formula	symmetry	system	theory	remark	defect formation energy with EF halfway between the VBM and CBM [eV]
Li8PbO6	R-3	Sm on Pb's site, in the growth that favours it most	r²SCAN with HSE06 band edges	further charges may be stable	1.34